Calculated properties

Calculations on Na3Y2TiTe6 in C2/m with HSE yield a theoretical E_gap of 1.42 eV.